First-principles data

Formula, Space group, System, Method, Remark, Result
cubic BaF2, Fm-3m, +3% uniaxial strain along [110], MS2, doubtful, hole mass (harmonic mean over directions) 4.177 m_e
BAlP2, P-4m2, -, PBEsol, -, hole mass (harmonic mean over directions) 0.313 m_e; shear modulus (Hill average) 74.47 GPa; Young's modulus (Hill average) 183.9 GPa; elastic constant C11 223.8 GPa; elastic constant C12 32.45 GPa